Simulation summary

Calculations on the V_O–Ge_Si complex in α-quartz SiO2 (net spin 0 μB at charge 0 and 1 μB at charge -1) with HSE06 (remark: the same atoms are lower as another defect; from an extrapolated curve; such values missed their lab check) yield a Franck–Condon relaxation energy in charge state -1 after a vertical transition from charge state 0 of 2.13 eV and a Huang–Rhys factor for lattice relaxation after the charge-state change 0 → -1, evaluated in charge state -1 of 82.
With HSE06, we obtain for the S_Si–Au_Si complex in Si (net spin 1 μB at charge 0 and 0 μB at charge -1) (remark: such values missed their lab check) a Franck–Condon relaxation energy in charge state 0 after a vertical transition from charge state -1 of 0.15 eV, a Huang–Rhys factor for lattice relaxation after the charge-state change -1 → 0, evaluated in charge state 0 of 9.3, an effective phonon energy ħΩ in charge state 0, along the 0/-1 configuration coordinate of 16 meV, a Franck–Condon relaxation energy in charge state -1 after a vertical transition from charge state 0 of 0.13 eV, a Huang–Rhys factor for lattice relaxation after the charge-state change 0 → -1, evaluated in charge state -1 of 8.7 and an effective phonon energy ħΩ in charge state -1, along the 0/-1 configuration coordinate of 15 meV.
With r²SCAN, we obtain for C on Si's site in beta-Si3N4 (P63/m) (net spin 0 μB at charge -2 and 1 μB at charge -3) (remark: one charge is never the lowest (negative U); from an extrapolated curve; such values missed their lab check) a Franck–Condon relaxation energy in charge state -3 after a vertical transition from charge state -2 of 2.62 eV.
With DD-r²SCAN, we obtain for Fe on Ga's site next to interstitial F in wurtzite GaN (P63mc) (net spin 3 μB at charge +1 and 4 μB at charge 0, in a metastable form at charge +1) (remark: the same atoms are lower as another defect; the pair isn't bound at some charges; from an extrapolated curve; such values missed their lab check) a Franck–Condon relaxation energy in charge state +1 after a vertical transition from charge state 0 of 0.34 eV and a Huang–Rhys factor for lattice relaxation after the charge-state change 0 → +1, evaluated in charge state +1 of 8.7.
With DD-r²SCAN, we obtain for a Si vacancy neighboring a vanadium-on-Si substitution in 4H-SiC (on the hexagonal site of Si and the quasi-cubic site of Si, net spin 0 μB at charge +1 and 1 μB at charge 0, in a metastable form at charge +1) (remark: the same atoms are lower as another defect; the spin is unsure; may be a broken-symmetry spin state; such values missed their lab check) a Franck–Condon relaxation energy in charge state +1 after a vertical transition from charge state 0 of 0.34 eV, a Huang–Rhys factor for lattice relaxation after the charge-state change 0 → +1, evaluated in charge state +1 of 4.8, an effective phonon energy ħΩ in charge state +1, along the +1/0 configuration coordinate of 62 meV, a Franck–Condon relaxation energy in charge state 0 after a vertical transition from charge state +1 of 0.36 eV, a Huang–Rhys factor for lattice relaxation after the charge-state change +1 → 0, evaluated in charge state 0 of 4.8 and an effective phonon energy ħΩ in charge state 0, along the +1/0 configuration coordinate of 66 meV.
With DD-r²SCAN, we obtain for the V_O–Ba_Hf complex in baddeleyite-type HfO2 (on the O site with 3 Hf neighbours at a mean 2.08 Å, net spin 0 μB at charge +2 and 1 μB at charge +1) (remark: one charge is never the lowest (negative U); such values missed their lab check) a Franck–Condon relaxation energy in charge state +1 after a vertical transition from charge state +2 of 4.55 eV.
Calculations on a C_O center in α-Al2O3 (R-3c) (net spin 1 μB at charge -1 and 0 μB at charge -2, in a metastable form at charge -2) with r²SCAN (remark: such values missed their lab check) yield a Franck–Condon relaxation energy in charge state -1 after a vertical transition from charge state -2 of 1.31 eV, a Huang–Rhys factor for lattice relaxation after the charge-state change -2 → -1, evaluated in charge state -1 of 17, an effective phonon energy ħΩ in charge state -1, along the -1/-2 configuration coordinate of 69 meV, a Franck–Condon relaxation energy in charge state -2 after a vertical transition from charge state -1 of 1.30 eV, a Huang–Rhys factor for lattice relaxation after the charge-state change -1 → -2, evaluated in charge state -2 of 17 and an effective phonon energy ħΩ in charge state -2, along the -1/-2 configuration coordinate of 68 meV.
With r²SCAN, we obtain for Ir on C's site in C (Fd-3m) (net spin 1 μB at charge 0 and 0 μB at charge -1) (remark: such values missed their lab check) a Franck–Condon relaxation energy in charge state 0 after a vertical transition from charge state -1 of 0.22 eV, a Huang–Rhys factor for lattice relaxation after the charge-state change -1 → 0, evaluated in charge state 0 of 8.9, an effective phonon energy ħΩ in charge state 0, along the 0/-1 configuration coordinate of 25 meV, a Franck–Condon relaxation energy in charge state -1 after a vertical transition from charge state 0 of 0.23 eV, a Huang–Rhys factor for lattice relaxation after the charge-state change 0 → -1, evaluated in charge state -1 of 8.6 and an effective phonon energy ħΩ in charge state -1, along the 0/-1 configuration coordinate of 27 meV.